{"formula": "C16H12N6O2", "sg": "P21/c", "xc": "r²SCAN+rVV10 shifted to the HSE06 gap", "n(0)": 1.80, "electronic dielectric constant": 3.24, "index of refraction n for 589 nm light": 1.85, "long-wavelength refractive-index anisotropy": 0.143, "birefringence at a wavelength of 589 nm": 0.159, "Abbe's number": 23}
{"formula": "Na3PaI2Cl6", "sg": "C2/m", "xc": "r²SCAN shifted to the HSE06 gap with spin–orbit coupling", "n(0)": 1.83, "electronic dielectric constant": 3.35, "index of refraction n for 589 nm light": 1.99, "long-wavelength refractive-index anisotropy": 0.045, "birefringence at a wavelength of 589 nm": 0.176, "direct absorption edge (α = 1 μm⁻¹) [eV]": 1.92}
{"formula": "Tl6SnBr8", "sg": "R-3", "xc": "r²SCAN+rVV10 shifted to the HSE06 gap", "n(0)": 2.26, "electronic dielectric constant": 5.09, "index of refraction n for 589 nm light": 2.40, "long-wavelength refractive-index anisotropy": 0.005, "birefringence at a wavelength of 589 nm": 0.013, "Abbe's number": 11}
{"formula": "Na2CaF4", "sg": "I41/amd", "xc": "r²SCAN shifted to the HSE06 gap", "n(0)": 1.39, "electronic dielectric constant": 1.93, "index of refraction n for 589 nm light": 1.40, "long-wavelength refractive-index anisotropy": 0.010, "birefringence at a wavelength of 589 nm": 0.010, "Abbe's number": 100}
{"formula": "potassium tetrachlorozincate (K2ZnCl4)", "sg": "Pnma", "xc": "r²SCAN+rVV10 shifted to the HSE06 gap", "n(0)": 1.63, "electronic dielectric constant": 2.65, "index of refraction n for 589 nm light": 1.65, "long-wavelength refractive-index anisotropy": 0.023, "birefringence at a wavelength of 589 nm": 0.024, "Abbe's number": 48}
{"formula": "TiSn7O16", "sg": "Immm", "xc": "r²SCAN shifted to the HSE06 gap", "n(0)": 2.00, "electronic dielectric constant": 3.98, "index of refraction n for 589 nm light": 2.04, "long-wavelength refractive-index anisotropy": 0.107, "birefringence at a wavelength of 589 nm": 0.110, "Abbe's number": 29}
{"formula": "FrCrF6", "sg": "C2/m", "xc": "r²SCAN+U shifted to the HSE06 gap", "n(0)": 1.65, "electronic dielectric constant": 2.71, "index of refraction n for 589 nm light": 1.69, "long-wavelength refractive-index anisotropy": 0.031, "birefringence at a wavelength of 589 nm": 0.034, "Abbe's number": 20}
{"formula": "InTiVBr6", "sg": "C2", "xc": "r²SCAN+U+rVV10 shifted to the HSE06 gap", "n(0)": 2.10, "electronic dielectric constant": 4.42, "index of refraction n for 589 nm light": 2.47, "long-wavelength refractive-index anisotropy": 0.037, "birefringence at a wavelength of 589 nm": 0.081, "direct absorption edge (α = 1 μm⁻¹) [eV]": 2.00}
{"formula": "AgBS4O14", "sg": "P21/c", "xc": "r²SCAN shifted to the HSE06 gap", "n(0)": 1.56, "electronic dielectric constant": 2.42, "index of refraction n for 589 nm light": 1.57, "long-wavelength refractive-index anisotropy": 0.020, "birefringence at a wavelength of 589 nm": 0.021, "Abbe's number": 73}
{"formula": "AgCu2MgO2(SeO4)2", "sg": "P1", "xc": "r²SCAN shifted to the HSE06 gap", "n(0)": 2.15, "electronic dielectric constant": 4.63, "index of refraction n for 589 nm light": 2.22, "long-wavelength refractive-index anisotropy": 0.648, "birefringence at a wavelength of 589 nm": 0.601, "direct absorption edge (α = 1 μm⁻¹) [eV]": 1.79}
{"formula": "superhydrous phase B (Mg10Si3O14(OH)4)", "sg": "Pnnm", "xc": "r²SCAN shifted to the HSE06 gap", "n(0)": 1.65, "electronic dielectric constant": 2.71, "index of refraction n for 589 nm light": 1.66, "long-wavelength refractive-index anisotropy": 0.007, "birefringence at a wavelength of 589 nm": 0.007, "Abbe's number": 80}
{"formula": "CsPtH2F8", "sg": "P-1", "xc": "r²SCAN shifted to the HSE06 gap", "n(0)": 1.57, "electronic dielectric constant": 2.48, "index of refraction n for 589 nm light": 1.65, "long-wavelength refractive-index anisotropy": 0.143, "birefringence at a wavelength of 589 nm": 0.212, "direct absorption edge (α = 1 μm⁻¹) [eV]": 2.58}
{"formula": "CePuBr6", "sg": "C2/m", "xc": "r²SCAN+rVV10 shifted to the HSE06 gap", "n(0)": 1.79, "electronic dielectric constant": 3.20, "index of refraction n for 589 nm light": 1.82, "long-wavelength refractive-index anisotropy": 0.062, "birefringence at a wavelength of 589 nm": 0.069, "Abbe's number": 38}
{"formula": "KTlS4", "sg": "P1", "xc": "r²SCAN+rVV10 shifted to the HSE06 gap", "n(0)": 2.57, "electronic dielectric constant": 6.61, "index of refraction n for 589 nm light": 2.69, "long-wavelength refractive-index anisotropy": 0.508, "birefringence at a wavelength of 589 nm": 0.754, "direct absorption edge (α = 1 μm⁻¹) [eV]": 1.26}
{"formula": "BiMnS2Br", "sg": "C2/m", "xc": "r²SCAN shifted to the HSE06 gap", "n(0)": 2.75, "electronic dielectric constant": 7.58, "index of refraction n for 589 nm light": 3.01, "long-wavelength refractive-index anisotropy": 0.237, "birefringence at a wavelength of 589 nm": 0.335, "direct absorption edge (α = 1 μm⁻¹) [eV]": 2.82}
{"formula": "Fr3Rb2AtO6", "sg": "C2/m", "xc": "r²SCAN shifted to the HSE06 gap", "n(0)": 1.86, "electronic dielectric constant": 3.47, "index of refraction n for 589 nm light": 1.93, "long-wavelength refractive-index anisotropy": 0.029, "birefringence at a wavelength of 589 nm": 0.048, "direct absorption edge (α = 1 μm⁻¹) [eV]": 2.86}